Relaxed structures from a DFT study of B at the Σ5 (001) twist grain boundary in fcc Cu

They can include metastable forms and reference structures, such as a clean host or a free molecule. Learned potentials proposed many of the starting structures, and made any amorphous part.

A periodic cell (BCu150), relaxed in r2SCAN with the first 20 atoms held:
151
Lattice="5.6536 5.6536 0 -5.6536 5.6536 0 -2.8221 -0.5261 27.4167" pbc="T T T"
Cu 0.778 2.521 0.184
Cu -0.217 4.824 0.183
Cu -3.695 6.005 0.18
Cu 1.959 6.004 0.18
Cu -1.391 6.999 0.187
Cu 4.263 6.999 0.187
Cu 0.778 8.175 0.184
Cu -0.217 10.479 0.183
Cu -1.39 2.632 25.441
Cu -3.695 3.625 25.447
Cu -5.87 4.803 25.442
Cu -0.216 4.804 25.442
Cu -4.876 7.107 25.445
Cu 0.778 7.106 25.445
Cu -1.39 8.286 25.441
Cu -3.695 9.279 25.447
Cu -2.543 0.307 25.665
Cu -2.543 5.96 25.665
Cu -5.37 3.142 27.379
Cu 0.284 3.142 27.379
Cu -0.896 3.099 1.918
Cu -4.237 4.211 1.919
Cu 1.416 4.211 1.919
Cu -2.01 5.325 1.913
Cu 3.643 5.325 1.914
Cu -3.122 7.636 1.921
Cu 2.531 7.636 1.923
Cu -0.895 8.753 1.918
Cu 0.262 0.827 1.981
Cu 0.262 6.48 1.982
Cu -1.463 1.373 3.719
Cu 0.806 2.514 3.719
Cu -2.587 3.637 3.729
Cu 3.067 3.637 3.73
Cu -0.326 4.759 3.719
Cu -3.709 5.897 3.72
Cu 1.945 5.897 3.723
Cu -1.464 7.028 3.718
Cu 0.805 8.168 3.721
Cu -0.325 10.414 3.719
Cu 0.22 0.792 5.5
Cu -0.911 3.051 5.509
Cu -4.304 4.186 5.512
Cu 1.35 4.185 5.511
Cu -2.041 5.313 5.512
Cu 3.616 5.312 5.513
Cu 0.218 6.446 5.5
Cu -3.173 7.577 5.511
Cu 2.481 7.579 5.512
Cu -0.911 8.707 5.511
Cu -1.491 1.339 7.294
Cu 0.765 2.472 7.296
Cu -2.626 3.604 7.301
Cu -0.366 4.729 7.298
Cu -3.763 5.863 7.294
Cu 1.894 5.863 7.286
Cu -1.497 6.99 7.293
Cu 0.762 8.127 7.296
Cu -2.627 9.253 7.299
Cu -0.365 10.386 7.306
Cu -0.946 3.018 9.086
Cu -4.339 4.152 9.096
Cu 1.315 4.156 9.088
Cu -2.091 5.286 9.088
Cu 3.56 5.284 9.078
Cu -5.472 6.416 9.09
Cu 0.184 6.407 9.072
Cu -3.216 7.534 9.08
Cu 2.446 7.537 9.068
Cu -0.957 8.661 9.084
Cu -0.408 4.73 10.845
Cu -0.432 10.361 10.826
Cu -1.555 1.31 10.886
Cu 0.749 2.432 10.874
Cu -2.661 3.548 10.866
Cu -3.797 5.846 10.914
Cu 1.879 5.85 10.902
Cu -1.557 6.952 10.888
Cu 0.749 8.046 10.85
Cu -2.685 9.198 10.876
Cu -0.905 3.046 12.597
Cu -4.448 4.051 12.555
Cu 1.246 4.17 12.616
Cu -0.954 8.646 12.578
Cu 3.532 5.141 12.686
Cu -2.125 5.16 12.704
Cu -5.611 6.41 12.657
Cu 0.109 6.396 12.668
Cu -3.147 1.867 12.826
Cu -3.2 7.543 12.839
B -3.984 5.658 13.718
Cu -0.189 4.828 14.613
Cu -5.864 4.878 14.603
Cu -3.481 3.803 14.731
Cu -1.364 2.58 14.838
Cu 2.186 3.797 14.752
Cu 3.161 6.085 14.821
Cu 0.933 7.223 14.768
Cu -4.729 7.28 14.789
Cu -2.375 6.125 14.88
Cu -1.318 8.286 14.856
Cu 0.368 3.233 16.549
Cu -4.168 5.473 16.526
Cu 1.479 5.454 16.531
Cu 0.379 8.889 16.546
Cu -0.756 0.929 16.562
Cu -3.053 2.087 16.588
Cu -1.869 4.339 16.566
Cu -0.717 6.587 16.583
Cu -3.031 7.763 16.611
Cu -1.868 10.016 16.558
Cu -2.479 0.365 18.343
Cu -1.34 2.629 18.345
Cu -3.609 3.772 18.345
Cu -2.474 6.021 18.334
Cu -4.742 7.154 18.343
Cu -1.33 8.294 18.348
Cu 2.046 3.774 18.354
Cu -5.857 4.896 18.351
Cu -0.206 4.89 18.363
Cu 0.923 7.153 18.36
Cu -0.796 0.92 20.131
Cu -3.053 2.053 20.128
Cu -5.315 3.182 20.143
Cu 0.337 3.177 20.141
Cu -1.925 4.312 20.128
Cu -4.184 5.445 20.131
Cu 1.468 5.442 20.139
Cu -0.798 6.577 20.131
Cu -3.056 7.704 20.12
Cu -1.921 9.966 20.13
Cu -2.508 0.338 21.908
Cu -1.384 2.599 21.918
Cu -3.629 3.731 21.917
Cu -5.898 4.869 21.918
Cu -0.247 4.867 21.916
Cu -2.508 5.992 21.906
Cu -4.767 7.115 21.916
Cu 0.887 7.115 21.916
Cu -1.386 8.254 21.917
Cu -3.629 9.383 21.916
Cu -3.082 1.993 23.711
Cu -5.35 3.148 23.651
Cu 0.304 3.148 23.651
Cu -1.97 4.304 23.714
Cu -4.195 5.418 23.717
Cu 1.458 5.418 23.716
Cu -6.507 6.53 23.709
Cu -0.853 6.531 23.707
Cu -3.082 7.645 23.712
Cu -1.97 9.957 23.714

A periodic cell (BCu150), relaxed in r2SCAN with the first 20 atoms held:
151
Lattice="5.6536 5.6536 0 -5.6536 5.6536 0 -2.8221 -0.5261 27.4167" pbc="T T T"
Cu 0.778 2.521 0.184
Cu -0.217 4.824 0.183
Cu -3.695 6.005 0.18
Cu 1.959 6.004 0.18
Cu -1.391 6.999 0.187
Cu 4.263 6.999 0.187
Cu 0.778 8.175 0.184
Cu -0.217 10.479 0.183
Cu -1.39 2.632 25.441
Cu -3.695 3.625 25.447
Cu -5.87 4.803 25.442
Cu -0.216 4.804 25.442
Cu -4.876 7.107 25.445
Cu 0.778 7.106 25.445
Cu -1.39 8.286 25.441
Cu -3.695 9.279 25.447
Cu -2.543 0.307 25.665
Cu -2.543 5.96 25.665
Cu -5.37 3.142 27.379
Cu 0.284 3.142 27.379
Cu -0.854 3.098 1.922
Cu -4.196 4.21 1.915
Cu 1.457 4.21 1.915
Cu -1.97 5.326 1.916
Cu 3.683 5.326 1.917
Cu -3.082 7.636 1.92
Cu 2.571 7.635 1.922
Cu -0.854 8.753 1.921
Cu 0.303 0.827 1.981
Cu 0.304 6.48 1.98
Cu -1.385 1.376 3.722
Cu 0.886 2.514 3.721
Cu -2.506 3.637 3.73
Cu 3.146 3.637 3.729
Cu -0.245 4.76 3.718
Cu -3.629 5.897 3.719
Cu 2.023 5.896 3.721
Cu -1.384 7.029 3.719
Cu 0.885 8.168 3.721
Cu -0.246 10.414 3.718
Cu -0.791 3.055 5.512
Cu -4.185 4.186 5.51
Cu 1.467 4.187 5.511
Cu -1.922 5.315 5.511
Cu 3.732 5.313 5.511
Cu -5.315 6.445 5.499
Cu 0.337 6.445 5.502
Cu -3.055 7.577 5.51
Cu 2.596 7.577 5.513
Cu -0.792 8.706 5.512
Cu -1.338 1.338 7.286
Cu 0.923 2.471 7.297
Cu -2.471 3.607 7.296
Cu -0.208 4.734 7.306
Cu -3.605 5.867 7.296
Cu 2.047 5.863 7.297
Cu -1.338 6.99 7.295
Cu 0.918 8.124 7.299
Cu -2.47 9.254 7.296
Cu -0.205 10.385 7.299
Cu -0.759 3.008 9.078
Cu 1.515 4.145 9.085
Cu -4.149 4.156 9.085
Cu -1.893 5.285 9.089
Cu 3.77 5.285 9.072
Cu -5.287 6.417 9.089
Cu 0.373 6.417 9.098
Cu -3.014 7.539 9.081
Cu 2.64 7.547 9.066
Cu -0.763 8.662 9.088
Cu -5.862 4.695 10.846
Cu -0.185 4.676 10.826
Cu -1.327 1.33 10.902
Cu 0.977 2.42 10.878
Cu -2.437 3.551 10.884
Cu -3.565 5.853 10.874
Cu 2.133 5.85 10.851
Cu -1.324 6.963 10.913
Cu 0.981 8.098 10.866
Cu -2.43 9.198 10.889
Cu -4.174 4.199 12.597
Cu 1.529 4.154 12.581
Cu 0.478 6.315 12.555
Cu -5.304 6.352 12.618
Cu -0.619 2.989 12.685
Cu -1.885 5.154 12.653
Cu 3.781 5.21 12.669
Cu -0.635 8.633 12.702
Cu -2.991 1.957 12.826
Cu -3.02 7.563 12.844
B -1.131 6.773 13.718
Cu -5.947 4.915 14.613
Cu -0.342 4.895 14.596
Cu 0.731 7.279 14.732
Cu -1.55 2.609 14.822
Cu -3.699 3.742 14.838
Cu -2.746 6.03 14.792
Cu 2.964 6.04 14.769
Cu -4.915 7.287 14.754
Cu 1.905 3.785 14.855
Cu -1.589 8.382 14.882
Cu -0.918 0.931 16.533
Cu 1.298 5.484 16.544
Cu -0.937 6.59 16.527
Cu -3.207 2.053 16.589
Cu 0.173 3.236 16.557
Cu -2.046 4.347 16.562
Cu -4.351 5.471 16.55
Cu -3.228 7.728 16.611
Cu 0.197 8.89 16.567
Cu -2.051 10.042 16.583
Cu -1.481 2.627 18.345
Cu -3.745 3.764 18.346
Cu 1.898 3.774 18.347
Cu -2.616 6.018 18.341
Cu 0.763 7.152 18.344
Cu -1.484 8.286 18.336
Cu -2.615 0.376 18.358
Cu -6.006 4.898 18.364
Cu -0.358 4.9 18.352
Cu -4.892 7.152 18.354
Cu -0.906 0.922 20.14
Cu -3.17 2.054 20.129
Cu -5.426 3.18 20.137
Cu 0.226 3.184 20.14
Cu -2.032 4.31 20.13
Cu -4.292 5.442 20.132
Cu 1.356 5.444 20.133
Cu -0.908 6.577 20.132
Cu -3.166 7.705 20.121
Cu -2.035 9.962 20.13
Cu -2.584 0.337 21.907
Cu -1.46 2.6 21.919
Cu -3.705 3.732 21.917
Cu -5.974 4.866 21.916
Cu -0.321 4.868 21.918
Cu -2.582 5.992 21.906
Cu -4.842 7.116 21.915
Cu 0.809 7.115 21.917
Cu -1.46 8.254 21.917
Cu -3.705 9.383 21.916
Cu -3.121 1.993 23.71
Cu -5.39 3.148 23.651
Cu 0.264 3.148 23.65
Cu -2.008 4.304 23.716
Cu -4.235 5.419 23.712
Cu 1.419 5.418 23.712
Cu -6.546 6.529 23.713
Cu -0.892 6.53 23.713
Cu -3.12 7.646 23.711
Cu -2.009 9.958 23.715

A periodic cell (BCu150), relaxed in r2SCAN with the first 20 atoms held:
151
Lattice="5.6536 5.6536 0 -5.6536 5.6536 0 -2.8221 -0.5261 27.4167" pbc="T T T"
Cu 0.778 2.521 0.184
Cu -0.217 4.824 0.183
Cu -3.695 6.005 0.18
Cu 1.959 6.004 0.18
Cu -1.391 6.999 0.187
Cu 4.263 6.999 0.187
Cu 0.778 8.175 0.184
Cu -0.217 10.479 0.183
Cu -1.39 2.632 25.441
Cu -3.695 3.625 25.447
Cu -5.87 4.803 25.442
Cu -0.216 4.804 25.442
Cu -4.876 7.107 25.445
Cu 0.778 7.106 25.445
Cu -1.39 8.286 25.441
Cu -3.695 9.279 25.447
Cu -2.543 0.307 25.665
Cu -2.543 5.96 25.665
Cu -5.37 3.142 27.379
Cu 0.284 3.142 27.379
Cu -0.896 3.139 1.915
Cu -4.237 4.25 1.921
Cu 1.417 4.25 1.92
Cu -2.01 5.366 1.922
Cu 3.644 5.366 1.92
Cu -3.121 7.676 1.916
Cu 2.532 7.676 1.917
Cu -0.894 8.792 1.917
Cu 0.263 0.867 1.981
Cu 0.262 6.521 1.982
Cu -1.461 1.454 3.719
Cu 0.806 2.592 3.718
Cu -2.585 3.714 3.731
Cu 3.067 3.714 3.73
Cu -0.325 4.836 3.72
Cu -3.707 5.976 3.72
Cu 1.945 5.976 3.721
Cu -1.461 7.108 3.719
Cu 0.807 8.245 3.72
Cu -0.325 10.491 3.721
Cu 0.221 0.908 5.501
Cu -0.908 3.168 5.513
Cu -4.3 4.303 5.511
Cu 1.353 4.302 5.512
Cu -2.036 5.43 5.512
Cu 3.615 5.43 5.511
Cu 0.221 6.558 5.502
Cu -3.172 7.691 5.51
Cu 2.484 7.691 5.512
Cu -0.909 8.821 5.511
Cu -1.491 1.49 7.299
Cu 0.766 2.626 7.295
Cu -2.62 3.755 7.298
Cu 3.032 3.752 7.298
Cu -0.362 4.884 7.307
Cu -3.758 6.017 7.293
Cu 1.898 6.011 7.295
Cu -1.495 7.144 7.297
Cu 0.766 8.276 7.287
Cu -0.365 10.541 7.298
Cu 0.19 0.957 9.088
Cu -0.947 3.202 9.097
Cu -4.344 4.335 9.073
Cu 1.32 4.335 9.09
Cu -2.09 5.475 9.084
Cu 3.575 5.465 9.086
Cu 0.187 6.611 9.08
Cu -3.214 7.733 9.081
Cu 2.44 7.726 9.068
Cu -0.94 8.856 9.088
Cu -6.022 4.928 10.846
Cu -0.393 4.947 10.825
Cu -1.554 1.524 10.869
Cu 0.748 2.658 10.912
Cu -2.707 3.772 10.852
Cu -3.8 6.078 10.891
Cu 1.864 6.071 10.886
Cu -1.552 7.202 10.879
Cu 0.753 8.293 10.901
Cu -2.664 9.42 10.873
Cu -1.051 3.312 12.557
Cu 1.305 4.469 12.646
Cu 3.594 5.419 12.599
Cu -2.106 5.471 12.584
Cu -0.925 8.925 12.616
Cu -4.359 4.415 12.668
Cu -5.598 6.648 12.709
Cu 0.046 6.636 12.686
Cu -3.236 2.016 12.827
Cu -3.211 7.72 12.845
B 0.558 2.858 13.724
Cu -5.932 4.724 14.612
Cu -0.228 4.747 14.596
Cu -1.299 2.367 14.74
Cu -3.53 3.604 14.768
Cu 2.179 3.617 14.784
Cu 3.132 5.907 14.837
Cu 0.98 7.035 14.821
Cu -1.309 8.01 14.758
Cu -2.471 5.859 14.857
Cu -4.636 6.908 14.885
Cu 0.372 3.055 16.526
Cu -1.866 4.161 16.546
Cu 0.35 8.713 16.532
Cu -0.765 0.752 16.57
Cu -3.016 1.939 16.589
Cu -4.171 5.253 16.585
Cu 1.478 5.297 16.561
Cu -0.741 6.409 16.559
Cu -2.996 7.573 16.61
Cu -1.873 9.827 16.55
Cu -1.33 2.496 18.344
Cu 2.047 3.627 18.344
Cu -2.467 5.871 18.345
Cu 3.177 5.882 18.345
Cu -4.738 7.014 18.336
Cu 0.914 7.02 18.344
Cu -3.606 3.614 18.361
Cu -5.867 4.745 18.365
Cu -0.207 4.744 18.352
Cu -1.329 8.149 18.354
Cu -3.054 1.938 20.128
Cu 0.341 3.072 20.142
Cu -1.921 4.202 20.134
Cu -4.184 5.337 20.131
Cu 1.467 5.336 20.13
Cu -6.448 6.469 20.128
Cu -0.793 6.464 20.13
Cu -3.056 7.595 20.12
Cu -1.927 9.858 20.133
Cu -5.315 3.072 20.15
Cu -2.508 0.264 21.908
Cu -1.383 2.524 21.916
Cu -3.628 3.656 21.919
Cu -5.899 4.797 21.916
Cu -0.245 4.796 21.917
Cu -2.508 5.919 21.907
Cu -4.766 7.042 21.916
Cu 0.887 7.041 21.919
Cu -1.386 8.176 21.915
Cu -3.63 9.309 21.918
Cu -5.351 3.11 23.65
Cu -3.081 1.953 23.716
Cu 0.304 3.109 23.651
Cu -1.97 4.265 23.71
Cu -4.195 5.381 23.716
Cu 1.459 5.38 23.716
Cu -6.506 6.493 23.71
Cu -0.853 6.492 23.71
Cu -3.082 7.608 23.716
Cu -1.969 9.918 23.709

A periodic cell (BCu150), relaxed in r2SCAN with the first 20 atoms held:
151
Lattice="5.6536 5.6536 0 -5.6536 5.6536 0 -2.8221 -0.5261 27.4167" pbc="T T T"
Cu 0.778 2.521 0.184
Cu -0.217 4.824 0.183
Cu -3.695 6.005 0.18
Cu 1.959 6.004 0.18
Cu -1.391 6.999 0.187
Cu 4.263 6.999 0.187
Cu 0.778 8.175 0.184
Cu -0.217 10.479 0.183
Cu -1.39 2.632 25.441
Cu -3.695 3.625 25.447
Cu -5.87 4.803 25.442
Cu -0.216 4.804 25.442
Cu -4.876 7.107 25.445
Cu 0.778 7.106 25.445
Cu -1.39 8.286 25.441
Cu -3.695 9.279 25.447
Cu -2.543 0.307 25.665
Cu -2.543 5.96 25.665
Cu -5.37 3.142 27.379
Cu 0.284 3.142 27.379
Cu -0.855 3.139 1.921
Cu -4.196 4.25 1.915
Cu 1.457 4.25 1.914
Cu -1.97 5.366 1.921
Cu 3.684 5.366 1.92
Cu -3.081 7.676 1.916
Cu 2.572 7.676 1.917
Cu -0.854 8.792 1.921
Cu 0.303 0.868 1.982
Cu 0.303 6.522 1.982
Cu -1.383 1.455 3.722
Cu 0.887 2.592 3.719
Cu -2.508 3.715 3.731
Cu 3.146 3.715 3.729
Cu -0.245 4.837 3.72
Cu -3.629 5.976 3.719
Cu 2.025 5.976 3.718
Cu -1.383 7.109 3.72
Cu 0.887 8.246 3.719
Cu -0.247 10.49 3.72
Cu 0.338 0.907 5.501
Cu -0.79 3.168 5.511
Cu -4.187 4.304 5.512
Cu 1.471 4.305 5.511
Cu -1.921 5.431 5.51
Cu 3.733 5.431 5.513
Cu 0.339 6.562 5.499
Cu -3.055 7.694 5.511
Cu 2.598 7.691 5.513
Cu -0.792 8.823 5.512
Cu -1.337 1.489 7.297
Cu 0.923 2.627 7.293
Cu -2.468 3.756 7.288
Cu -0.205 4.891 7.298
Cu -3.601 6.021 7.296
Cu 2.051 6.016 7.3
Cu -1.34 7.144 7.296
Cu 0.916 8.277 7.295
Cu -2.467 9.412 7.297
Cu -0.208 10.542 7.306
Cu -3.022 2.084 9.069
Cu -0.759 3.215 9.072
Cu -4.136 4.338 9.077
Cu 1.514 4.335 9.088
Cu -1.891 5.466 9.088
Cu 3.763 5.471 9.097
Cu -5.272 6.614 9.085
Cu 0.37 6.603 9.087
Cu -3.013 7.74 9.08
Cu -0.758 8.858 9.089
Cu -5.8 4.916 10.823
Cu -0.171 4.894 10.847
Cu -1.324 1.579 10.851
Cu 0.981 2.671 10.89
Cu -2.456 3.773 10.901
Cu -3.545 6.078 10.877
Cu 2.081 6.078 10.868
Cu -1.328 7.193 10.875
Cu 0.977 8.314 10.887
Cu -2.437 9.431 10.912
Cu -1.827 5.453 12.618
Cu 3.867 5.577 12.552
Cu -5.279 6.628 12.581
Cu 0.323 6.584 12.601
Cu -0.684 3.23 12.668
Cu -4.113 4.48 12.681
Cu 1.547 4.471 12.707
Cu -0.626 8.875 12.651
Cu -3.083 2.108 12.827
Cu -3.035 7.742 12.843
B -2.247 9.627 13.719
Cu -6.015 4.764 14.595
Cu -0.382 4.812 14.613
Cu 2.912 5.837 14.733
Cu -1.505 2.417 14.771
Cu -3.728 3.558 14.821
Cu -2.753 5.847 14.756
Cu 0.796 7.059 14.838
Cu -1.494 8.012 14.788
Cu 1.804 3.518 14.887
Cu -4.905 7.011 14.854
Cu -0.947 0.752 16.546
Cu -2.049 4.188 16.533
Cu -2.053 9.823 16.527
Cu -3.17 1.901 16.589
Cu 0.146 3.055 16.584
Cu -4.355 5.28 16.558
Cu 1.299 5.303 16.567
Cu -0.935 6.41 16.55
Cu -3.192 7.533 16.612
Cu 0.187 8.715 16.56
Cu -3.744 3.624 18.345
Cu 1.904 3.622 18.336
Cu 3.04 5.87 18.343
Cu -4.892 7.007 18.348
Cu 0.772 7.017 18.345
Cu -1.481 8.146 18.344
Cu -1.492 2.492 18.361
Cu -6.016 4.747 18.351
Cu -0.36 4.753 18.364
Cu -2.614 5.869 18.353
Cu -0.906 0.811 20.133
Cu -3.171 1.938 20.129
Cu -5.424 3.074 20.141
Cu 0.23 3.07 20.141
Cu -2.035 4.201 20.139
Cu -4.298 5.332 20.13
Cu 1.36 5.333 20.128
Cu -0.904 6.471 20.132
Cu -3.168 7.595 20.121
Cu -2.035 9.853 20.131
Cu -2.583 0.264 21.907
Cu -1.459 2.522 21.918
Cu -3.705 3.654 21.917
Cu -5.976 4.795 21.917
Cu -0.32 4.795 21.915
Cu -2.584 5.919 21.906
Cu -4.842 7.04 21.919
Cu 0.809 7.04 21.92
Cu -1.459 8.178 21.918
Cu -3.704 9.308 21.915
Cu 0.264 3.109 23.65
Cu -3.12 1.954 23.715
Cu -5.39 3.109 23.65
Cu -2.008 4.265 23.71
Cu -4.235 5.379 23.711
Cu 1.419 5.379 23.712
Cu -6.547 6.491 23.716
Cu -0.894 6.491 23.715
Cu -3.119 7.608 23.716
Cu -2.008 9.918 23.711

A periodic cell (BCu150), relaxed in r2SCAN with the first 20 atoms held:
151
Lattice="5.6536 5.6536 0 -5.6536 5.6536 0 -2.8221 -0.5261 27.4167" pbc="T T T"
Cu 0.778 2.521 0.184
Cu -0.217 4.824 0.183
Cu -3.695 6.005 0.18
Cu 1.959 6.004 0.18
Cu -1.391 6.999 0.187
Cu 4.263 6.999 0.187
Cu 0.778 8.175 0.184
Cu -0.217 10.479 0.183
Cu -1.39 2.632 25.441
Cu -3.695 3.625 25.447
Cu -5.87 4.803 25.442
Cu -0.216 4.804 25.442
Cu -4.876 7.107 25.445
Cu 0.778 7.106 25.445
Cu -1.39 8.286 25.441
Cu -3.695 9.279 25.447
Cu -2.543 0.307 25.665
Cu -2.543 5.96 25.665
Cu -5.37 3.142 27.379
Cu 0.284 3.142 27.379
Cu -0.863 3.109 1.92
Cu -4.205 4.221 1.915
Cu 1.449 4.221 1.913
Cu -1.979 5.336 1.917
Cu 3.676 5.337 1.916
Cu -3.09 7.646 1.919
Cu 2.564 7.647 1.92
Cu -0.862 8.762 1.92
Cu 0.296 0.837 1.982
Cu 0.295 6.492 1.98
Cu -1.399 1.396 3.72
Cu 0.871 2.535 3.718
Cu -2.524 3.658 3.728
Cu 3.131 3.657 3.727
Cu -0.262 4.78 3.716
Cu -3.645 5.918 3.719
Cu 2.008 5.918 3.717
Cu -1.4 7.049 3.72
Cu 0.87 8.189 3.72
Cu -0.261 10.433 3.718
Cu 0.317 0.823 5.5
Cu -0.814 3.084 5.508
Cu -4.21 4.219 5.511
Cu 1.446 4.217 5.507
Cu -1.946 5.345 5.51
Cu 3.709 5.344 5.508
Cu 0.313 6.475 5.496
Cu -3.079 7.608 5.509
Cu 2.575 7.607 5.507
Cu -0.816 8.737 5.51
Cu -1.369 1.38 7.288
Cu 0.891 2.513 7.296
Cu -2.502 3.642 7.29
Cu -0.237 4.774 7.296
Cu -3.633 5.908 7.298
Cu 2.021 5.904 7.289
Cu -1.371 7.032 7.294
Cu 0.889 8.161 7.289
Cu -2.502 9.296 7.297
Cu -0.241 10.428 7.298
Cu -0.804 3.068 9.079
Cu -4.184 4.192 9.073
Cu 1.472 4.206 9.085
Cu -1.924 5.327 9.079
Cu 3.721 5.338 9.083
Cu -5.326 6.469 9.081
Cu 0.344 6.463 9.082
Cu -3.054 7.597 9.089
Cu 2.598 7.589 9.071
Cu -0.793 8.717 9.08
Cu -5.877 4.759 10.833
Cu -3.612 5.882 10.844
Cu -1.379 1.382 10.886
Cu 0.906 2.508 10.86
Cu -2.494 3.61 10.884
Cu -0.218 4.753 10.852
Cu 2.049 5.902 10.901
Cu -1.34 7.011 10.863
Cu 0.938 8.138 10.876
Cu -2.471 9.289 10.879
Cu -0.747 3.088 12.621
Cu -4.215 4.249 12.604
Cu 3.798 5.308 12.629
Cu 0.318 6.393 12.628
Cu -3.045 7.557 12.564
Cu 1.508 4.238 12.704
Cu -1.916 5.225 12.691
Cu -5.354 6.468 12.655
Cu -0.672 8.687 12.671
Cu -3.077 1.943 12.84
Cu -1.437 6.938 14.345
Cu -2.352 9.144 14.308
Cu 0.932 2.451 14.376
Cu -3.611 5.955 14.376
Cu -0.129 4.775 14.639
Cu -5.907 4.867 14.594
Cu -1.517 2.444 14.781
Cu -3.652 3.616 14.815
Cu 2.916 5.878 14.801
Cu 0.876 7.177 14.817
B 1.788 3.924 15.545
Cu -3.142 7.655 16.351
Cu -0.855 0.86 16.518
Cu -2.013 4.364 16.474
Cu 0.189 8.825 16.522
Cu -3.121 2.034 16.619
Cu 0.165 3.169 16.593
Cu -4.315 5.376 16.572
Cu -0.875 6.557 16.608
Cu -2.018 9.967 16.583
Cu 1.315 5.503 16.677
Cu -3.698 3.738 18.344
Cu 1.927 3.697 18.326
Cu -2.602 6.006 18.311
Cu -4.84 7.102 18.316
Cu -1.476 8.246 18.332
Cu -2.563 0.339 18.378
Cu -1.447 2.596 18.353
Cu -5.975 4.839 18.359
Cu -0.362 4.86 18.388
Cu 0.799 7.167 18.391
Cu -0.868 0.893 20.136
Cu -3.137 2.031 20.14
Cu 0.254 3.145 20.136
Cu -2.018 4.289 20.141
Cu -4.267 5.417 20.13
Cu 1.379 5.411 20.118
Cu -0.896 6.559 20.136
Cu -3.153 7.673 20.128
Cu -2.016 9.926 20.127
Cu -5.405 3.167 20.157
Cu -2.567 0.318 21.902
Cu -1.44 2.581 21.92
Cu -3.689 3.713 21.925
Cu -5.961 4.854 21.921
Cu -0.304 4.85 21.912
Cu -2.568 5.975 21.914
Cu -4.827 7.095 21.923
Cu 0.825 7.093 21.914
Cu -1.447 8.235 21.922
Cu -3.691 9.366 21.916
Cu -5.383 3.138 23.65
Cu -3.112 1.982 23.71
Cu 0.273 3.14 23.651
Cu -1.998 4.295 23.715
Cu -4.227 5.407 23.716
Cu 1.427 5.409 23.711
Cu -6.54 6.521 23.716
Cu -0.883 6.519 23.713
Cu -3.112 7.637 23.715
Cu -2.001 9.949 23.715
